Relaxed structures from a DFT study of Mn on Al's site at the Al core of the perfect 60° dislocation in AlAs (F-43m)

They can include metastable forms and reference structures, such as a clean host or a free molecule. Learned potentials proposed many of the starting structures, and made any amorphous part.

The defect in the dipole's cell (Al287As288Mn, charge -2, net moment 4 μB), relaxed in r2SCAN:
576
Lattice="18.933 -19.7561 -0.9002 22.6942 19.7561 0.4501 0 0 16.0645" pbc="T T T"
As 24.813 -0.432 -0.28
As 23.007 -3.702 -0.03
Al 18.331 -2.874 -0.031
Al 25.326 -2.874 0.002
As 20.882 -6.991 0.145
Al 23.194 -6.163 0.121
As 16.088 -3.747 0.067
As 30.41 -3.424 0.122
As 20.658 -16.87 0.208
Al 23.033 -16.033 0.204
As 23.204 -13.564 0.229
Al 25.565 -12.762 0.238
As 25.626 -10.271 0.212
Al 20.938 -9.453 0.212
Al 27.969 -9.413 0.247
As 27.985 -6.897 0.181
Al 16.266 -6.192 0.218
Al 30.332 -5.945 0.226
Al 16.118 -16.061 0.268
As 16.282 -13.603 0.329
Al 18.585 -12.751 0.264
As 18.631 -10.292 0.264
Al 14.066 -9.495 0.39
As 14.009 -7.065 0.397
Al 11.625 -3.012 0.425
Al 32.892 -2.786 0.409
As 11.12 -0.631 0.354
As 11.78 -10.311 0.519
Al 9.461 -6.38 0.628
As 40.472 -0.434 0.593
Al 35.957 0.417 0.627
As 7.142 -7.065 0.738
As 33.583 -0.382 0.666
As 9.451 -3.995 0.755
As 36.51 2.844 0.785
Al 5.168 -2.837 0.889
Al 34.481 7.03 0.908
Al 1.213 0.45 1.046
Al 32.179 3.929 0.969
As 32.166 6.336 1.017
As 5.751 -0.423 1.082
Al 8.19 0.344 1.082
As 8.855 2.763 1.131
As 29.916 3.13 1.129
Al 29.845 10.275 1.119
Al 11.36 3.471 1.246
As 11.332 6.018 1.228
Al 27.587 7.071 1.217
As 13.676 9.458 1.238
As 27.543 9.5 1.224
As 25.326 6.192 1.315
Al 13.666 6.941 1.295
As 20.683 9.447 1.332
Al 16.023 10.282 1.304
Al 22.989 10.292 1.307
As 16.094 12.766 1.3
As 23.05 12.752 1.333
Al 18.45 13.572 1.344
Al 25.352 13.619 1.293
As 16.25 2.843 1.424
Al 25.469 3.743 1.385
As 18.412 6.151 1.368
Al 20.723 6.983 1.363
As 18.663 16.036 1.399
As 25.54 16.072 1.372
Al 21.033 16.885 1.41
As 14.413 -0.526 1.523
As 23.222 2.859 1.469
Al 18.562 3.684 1.456
Al 16.659 0.39 1.625
As 21.361 -0.437 1.713
As 28.206 -0.349 1.682
Al 23.635 0.415 1.701
As 19.515 -3.713 2
As 26.58 -3.638 2.023
Al 21.799 -2.879 1.959
Al 30.212 0.882 1.976
As 24.401 -6.982 2.14
Al 19.705 -6.169 2.146
Al 14.916 -2.915 2.055
Mn 29.007 -2.766 2.149
Al 19.541 -16.037 2.225
Al 22.049 -12.741 2.238
As 22.104 -10.275 2.222
Al 24.435 -9.451 2.211
As 17.422 -7.015 2.226
Al 26.72 -6.09 2.157
As 17.212 -16.905 2.263
As 19.72 -13.576 2.264
As 29.128 -10.313 2.269
Al 17.487 -9.465 2.278
As 31.488 -6.883 2.27
Al 15.18 -12.753 2.353
As 15.201 -10.311 2.384
Al 12.862 -6.27 2.422
Al 33.868 -6.132 2.404
As 12.738 -3.851 2.415
As 34.041 -3.658 2.445
Al 10.628 -9.545 2.549
Al 36.465 -2.874 2.512
As 10.603 -7.139 2.611
As 37.039 -0.45 2.62
Al 39.402 0.417 2.616
Al 32.62 0.656 2.716
Al 6.053 -6.213 2.766
Al 8.448 -3.103 2.8
Al 35.493 3.761 2.817
As 6.136 -3.778 2.873
As 35.582 6.195 2.897
As 2.302 -0.404 3.046
As 33.207 3.032 2.95
As 9.015 -0.73 3.106
Al 4.679 0.447 3.083
As 5.242 2.878 3.11
Al 7.676 3.636 3.135
Al 31.027 7.088 3.054
As 30.995 9.502 3.106
Al 28.8 3.858 3.213
As 7.789 6.128 3.152
As 28.742 6.285 3.207
Al 10.163 6.918 3.216
Al 26.408 10.327 3.235
Al 12.514 10.352 3.227
As 12.663 2.735 3.285
As 14.886 6.131 3.324
Al 24.174 7.009 3.326
As 17.196 9.445 3.32
As 24.125 9.464 3.308
Al 19.525 10.272 3.339
As 26.44 12.765 3.285
Al 21.924 13.583 3.348
Al 13.131 0.269 3.431
As 26.602 2.912 3.401
Al 14.992 3.645 3.395
As 21.889 6.16 3.375
Al 17.218 6.969 3.363
As 19.597 12.738 3.35
As 22.138 16.043 3.408
Al 24.472 16.922 3.392
As 19.769 2.859 3.486
Al 22.055 3.7 3.462
As 17.88 -0.441 3.677
As 24.832 -0.432 3.748
Al 20.154 0.41 3.68
Al 27.073 0.491 3.674
As 23.007 -3.703 4.005
Al 18.33 -2.874 3.987
Al 25.327 -2.879 3.977
Al 23.194 -6.165 4.13
As 16.088 -3.748 4.084
As 20.666 -16.87 4.224
Al 23.038 -16.033 4.221
As 23.205 -13.564 4.245
As 25.626 -10.272 4.227
Al 20.938 -9.454 4.228
As 20.882 -6.992 4.162
As 27.988 -6.899 4.183
Al 16.264 -6.193 4.234
As 30.458 -3.465 4.216
Al 16.12 -16.063 4.286
As 16.284 -13.604 4.346
Al 18.586 -12.752 4.28
Al 25.567 -12.762 4.255
As 18.632 -10.293 4.28
Al 27.97 -9.413 4.258
Al 30.347 -5.973 4.275
Al 14.063 -9.498 4.407
As 14.007 -7.068 4.413
Al 11.626 -3.01 4.441
As 11.12 -0.63 4.371
As 11.777 -10.318 4.536
Al 32.914 -2.805 4.481
Al 9.461 -6.377 4.643
As 40.501 -0.439 4.608
Al 35.972 0.411 4.64
As 33.598 -0.396 4.671
As 7.141 -7.058 4.752
As 9.452 -3.992 4.77
As 36.51 2.841 4.804
Al 5.166 -2.837 4.905
Al 34.474 7.02 4.926
Al 32.157 3.9 4.998
As 32.161 6.314 5.039
As 5.745 -0.422 5.098
Al 8.185 0.344 5.097
Al 1.23 0.449 5.061
As 8.853 2.762 5.147
Al 29.842 10.284 5.131
As 29.922 3.043 5.209
As 11.331 6.017 5.242
Al 27.572 7.097 5.206
As 27.536 9.52 5.225
Al 11.359 3.471 5.261
As 25.323 6.188 5.328
Al 13.665 6.941 5.311
As 20.683 9.449 5.347
As 13.676 9.457 5.254
Al 16.024 10.276 5.321
Al 22.99 10.294 5.322
As 16.098 12.757 5.317
As 23.048 12.754 5.348
Al 25.353 13.616 5.309
As 16.25 2.844 5.44
Al 25.469 3.735 5.409
As 18.412 6.153 5.384
Al 20.724 6.984 5.379
Al 18.453 13.567 5.362
As 18.668 16.03 5.413
As 25.538 16.071 5.388
Al 21.038 16.884 5.425
As 14.414 -0.524 5.539
As 23.217 2.86 5.483
Al 18.563 3.685 5.471
Al 16.66 0.392 5.642
As 21.352 -0.438 5.724
As 28.283 -0.396 5.722
Al 23.623 0.416 5.707
As 19.511 -3.714 6.02
As 26.637 -3.652 6.038
Al 21.793 -2.878 5.979
Al 14.917 -2.913 6.072
Al 29.012 -2.774 6.084
Al 19.548 -16.035 6.24
As 22.109 -10.27 6.237
Al 24.441 -9.447 6.225
As 17.422 -7.015 6.243
As 24.407 -6.973 6.154
Al 19.704 -6.169 6.162
Al 26.741 -6.123 6.169
As 17.221 -16.903 6.277
As 19.725 -13.574 6.28
Al 22.053 -12.738 6.253
As 29.127 -10.317 6.284
Al 17.487 -9.465 6.293
As 31.501 -6.91 6.303
Al 15.181 -12.753 6.368
As 15.202 -10.311 6.4
Al 12.864 -6.267 6.438
Al 33.881 -6.15 6.428
As 12.739 -3.848 6.431
Al 30.192 0.896 6.409
As 34.085 -3.68 6.476
Al 36.496 -2.876 6.535
Al 10.629 -9.538 6.563
As 10.604 -7.133 6.626
As 37.081 -0.455 6.62
Al 39.429 0.417 6.624
Al 32.703 0.635 6.736
Al 6.053 -6.213 6.783
Al 8.448 -3.103 6.815
Al 35.494 3.76 6.836
As 6.135 -3.778 6.889
As 35.584 6.194 6.913
As 33.207 3.033 6.979
As 9.014 -0.73 7.12
As 2.3 -0.403 7.071
Al 4.678 0.447 7.104
As 5.242 2.877 7.128
Al 31.016 7.106 7.059
As 30.995 9.518 7.117
Al 7.676 3.635 7.152
Al 28.777 3.955 7.173
As 7.788 6.127 7.169
As 28.712 6.363 7.203
Al 10.162 6.915 7.232
As 12.663 2.735 7.301
As 14.885 6.13 7.34
Al 24.177 7.01 7.339
As 17.197 9.444 7.339
As 24.126 9.464 7.323
Al 12.518 10.332 7.254
Al 26.411 10.322 7.253
As 26.442 12.761 7.301
Al 13.13 0.269 7.447
As 26.626 2.879 7.398
Al 14.992 3.645 7.41
As 21.892 6.159 7.391
Al 17.218 6.967 7.38
Al 19.526 10.271 7.356
As 19.598 12.738 7.37
Al 21.925 13.584 7.365
As 22.135 16.044 7.428
Al 24.471 16.922 7.41
As 19.768 2.86 7.502
Al 22.054 3.699 7.477
As 17.884 -0.439 7.695
Al 20.158 0.412 7.698
Al 27.057 0.429 7.685
As 24.801 -0.435 7.753
As 23.028 -3.705 8.01
Al 18.33 -2.873 8.005
Al 25.347 -2.862 8.002
Al 23.197 -6.166 8.147
As 16.088 -3.746 8.101
As 20.664 -16.87 8.243
Al 23.036 -16.033 8.238
As 25.625 -10.272 8.243
Al 20.941 -9.452 8.243
As 20.885 -6.99 8.178
As 27.983 -6.91 8.206
As 30.381 -3.415 8.188
Al 16.13 -16.059 8.3
As 23.205 -13.564 8.262
Al 25.566 -12.764 8.271
Al 18.589 -12.749 8.296
As 18.634 -10.29 8.296
Al 27.971 -9.427 8.276
Al 16.267 -6.19 8.251
Al 30.327 -5.976 8.27
As 16.288 -13.601 8.361
Al 14.068 -9.491 8.423
As 14.01 -7.062 8.429
As 11.118 -0.63 8.385
Al 11.624 -3.01 8.457
Al 32.941 -2.773 8.459
As 11.782 -10.303 8.55
As 40.485 -0.434 8.642
Al 36.043 0.406 8.647
Al 9.461 -6.377 8.659
As 33.715 -0.411 8.672
As 7.141 -7.059 8.769
As 9.45 -3.992 8.786
As 36.527 2.842 8.816
Al 5.168 -2.838 8.921
Al 34.481 7.039 8.938
Al 32.151 3.958 9.001
As 32.164 6.361 9.045
As 5.747 -0.423 9.115
Al 8.187 0.343 9.114
Al 1.221 0.449 9.086
Al 29.842 10.283 9.149
As 8.854 2.762 9.164
As 29.868 3.241 9.187
Al 27.573 7.096 9.24
Al 30.323 0.857 9.278
Al 11.359 3.469 9.278
As 11.331 6.015 9.259
As 25.326 6.181 9.34
Al 13.667 6.933 9.331
As 13.68 9.447 9.278
As 27.536 9.52 9.252
Al 16.027 10.272 9.343
Al 22.991 10.294 9.337
As 16.101 12.754 9.345
Al 25.355 13.616 9.324
Al 25.475 3.726 9.39
As 18.413 6.151 9.4
Al 20.724 6.983 9.394
As 20.685 9.447 9.363
As 23.051 12.754 9.364
Al 18.456 13.567 9.384
As 18.673 16.031 9.445
As 25.54 16.071 9.403
Al 21.041 16.886 9.45
As 16.249 2.843 9.456
As 23.221 2.858 9.497
Al 18.562 3.684 9.487
As 14.412 -0.524 9.555
As 21.359 -0.438 9.745
As 28.267 -0.347 9.743
Al 16.658 0.391 9.657
Al 23.631 0.415 9.732
As 19.522 -3.712 10.033
Al 21.808 -2.877 9.991
As 26.627 -3.646 10.062
Al 14.914 -2.913 10.088
Al 28.97 -2.724 10.101
Al 24.441 -9.446 10.243
As 24.408 -6.971 10.172
Al 19.708 -6.168 10.179
Al 26.739 -6.121 10.192
As 17.217 -16.903 10.297
Al 19.545 -16.035 10.259
As 19.724 -13.573 10.297
Al 22.052 -12.737 10.27
As 22.109 -10.269 10.254
As 29.127 -10.318 10.303
Al 17.489 -9.464 10.309
As 17.425 -7.013 10.258
As 31.489 -6.888 10.307
Al 15.18 -12.752 10.382
As 15.203 -10.31 10.415
Al 33.872 -6.138 10.444
As 12.737 -3.848 10.447
Al 12.863 -6.267 10.454
As 34.043 -3.662 10.495
Al 10.628 -9.538 10.58
As 10.603 -7.134 10.643
Al 36.474 -2.87 10.551
Al 32.54 0.668 10.569
As 37.044 -0.448 10.679
Al 39.406 0.418 10.665
Al 6.053 -6.213 10.8
Al 8.448 -3.103 10.832
Al 35.48 3.76 10.833
As 6.135 -3.778 10.906
As 35.582 6.194 10.921
As 33.196 3.024 10.952
As 9.015 -0.73 11.137
As 2.302 -0.405 11.089
Al 4.679 0.446 11.121
As 5.242 2.877 11.145
Al 31.018 7.104 11.08
As 30.994 9.516 11.138
Al 7.676 3.635 11.169
Al 28.757 3.928 11.218
As 7.788 6.127 11.186
As 28.719 6.343 11.241
Al 10.163 6.913 11.25
As 12.663 2.734 11.318
Al 24.176 7.009 11.349
As 24.127 9.463 11.337
Al 12.514 10.34 11.263
Al 26.409 10.328 11.274
As 26.441 12.765 11.32
As 26.594 2.912 11.423
Al 14.993 3.642 11.428
As 14.888 6.126 11.358
As 21.891 6.159 11.406
Al 17.22 6.964 11.398
As 17.201 9.44 11.357
Al 19.53 10.268 11.373
As 19.603 12.735 11.387
Al 21.929 13.582 11.383
As 22.144 16.041 11.446
Al 24.477 16.92 11.427
Al 13.131 0.269 11.464
As 19.768 2.859 11.516
Al 22.054 3.7 11.49
As 17.88 -0.441 11.709
Al 20.153 0.41 11.713
Al 27.086 0.501 11.706
As 24.842 -0.421 11.777
As 23.033 -3.698 12.029
Al 18.329 -2.874 12.015
Al 25.352 -2.856 12.037
As 16.087 -3.747 12.114
As 20.888 -6.988 12.194
As 27.977 -6.912 12.225
Al 23.2 -6.161 12.167
As 30.35 -3.417 12.179
As 20.663 -16.87 12.259
Al 16.114 -16.061 12.312
Al 23.036 -16.033 12.255
As 23.204 -13.564 12.278
Al 18.586 -12.75 12.311
Al 25.565 -12.764 12.288
As 18.634 -10.29 12.312
As 25.623 -10.273 12.261
Al 20.941 -9.451 12.26
Al 27.968 -9.427 12.295
Al 16.266 -6.191 12.266
Al 30.317 -5.976 12.286
As 16.282 -13.602 12.376
Al 14.065 -9.495 12.437
As 14.008 -7.065 12.445
As 11.119 -0.63 12.403
Al 11.624 -3.01 12.474
Al 32.884 -2.749 12.48
As 11.779 -10.312 12.565
As 33.472 -0.322 12.638
Al 9.462 -6.377 12.676
As 40.489 -0.438 12.66
Al 35.897 0.43 12.656
As 7.142 -7.058 12.787
As 9.451 -3.992 12.803
As 36.501 2.847 12.824
Al 5.169 -2.839 12.939
Al 32.178 3.923 12.996
Al 34.48 7.029 12.95
As 5.748 -0.424 13.132
Al 8.188 0.343 13.13
Al 1.223 0.449 13.103
As 32.165 6.332 13.058
As 8.854 2.761 13.18
As 29.909 3.142 13.184
Al 29.843 10.284 13.167
Al 11.359 3.469 13.295
As 11.331 6.016 13.277
Al 13.666 6.936 13.344
Al 27.571 7.104 13.258
As 13.679 9.452 13.287
As 27.536 9.526 13.271
Al 25.356 13.614 13.345
Al 25.452 3.75 13.419
As 18.415 6.15 13.418
As 25.32 6.199 13.358
Al 20.726 6.982 13.412
As 20.686 9.446 13.381
Al 16.026 10.275 13.355
Al 22.993 10.29 13.354
As 16.1 12.757 13.354
As 23.052 12.751 13.382
Al 18.456 13.567 13.396
As 18.673 16.029 13.449
As 25.542 16.068 13.423
As 16.252 2.842 13.474
As 23.211 2.859 13.514
Al 18.565 3.683 13.505
Al 21.041 16.883 13.46
As 14.414 -0.525 13.572
Al 16.66 0.39 13.675
Al 23.628 0.416 13.743
As 21.356 -0.437 13.755
As 28.25 -0.369 13.779
As 19.512 -3.713 14.044
Al 21.794 -2.877 14.003
As 26.634 -3.64 14.092
Al 14.916 -2.914 14.103
Al 30.222 0.928 14.069
As 24.408 -6.968 14.191
Al 19.705 -6.168 14.194
Al 26.741 -6.116 14.217
Al 29.006 -2.762 14.158
As 17.206 -16.904 14.309
Al 19.538 -16.036 14.272
As 19.721 -13.574 14.312
Al 22.05 -12.737 14.286
As 22.109 -10.269 14.27
As 29.127 -10.315 14.321
Al 17.488 -9.464 14.325
Al 24.441 -9.444 14.261
As 17.423 -7.014 14.274
As 31.491 -6.892 14.315
Al 15.182 -12.75 14.399
As 15.202 -10.308 14.431
Al 33.87 -6.127 14.447
Al 12.863 -6.269 14.47
As 12.739 -3.85 14.463
As 34.059 -3.648 14.479
Al 10.63 -9.541 14.595
Al 36.476 -2.869 14.553
As 10.604 -7.136 14.659
As 36.998 -0.436 14.652
Al 39.378 0.42 14.658
Al 6.054 -6.215 14.818
Al 8.449 -3.104 14.85
Al 32.637 0.679 14.77
As 6.136 -3.78 14.924
Al 35.502 3.769 14.859
As 35.585 6.201 14.941
As 33.215 3.052 14.986
As 2.303 -0.405 15.104
Al 4.68 0.447 15.137
Al 31.03 7.096 15.093
As 9.016 -0.731 15.154
As 5.242 2.877 15.161
Al 7.676 3.635 15.185
Al 28.777 3.925 15.214
As 7.788 6.127 15.202
As 28.73 6.335 15.245
As 30.997 9.509 15.152
As 12.664 2.734 15.334
Al 10.162 6.916 15.267
Al 12.516 10.343 15.273
Al 26.412 10.32 15.298
As 26.443 12.76 15.34
As 26.598 2.933 15.427
Al 14.993 3.644 15.443
As 14.886 6.13 15.373
As 21.892 6.159 15.425
Al 17.219 6.967 15.413
Al 24.176 7.011 15.374
As 17.198 9.443 15.371
As 24.127 9.464 15.358
Al 19.527 10.27 15.388
As 19.599 12.736 15.402
Al 21.926 13.581 15.398
Al 24.472 16.922 15.442
Al 13.131 0.268 15.48
As 19.769 2.858 15.536
Al 22.054 3.699 15.513
As 22.138 16.041 15.461
As 17.885 -0.44 15.727
Al 20.16 0.409 15.731
Al 27.036 0.522 15.745
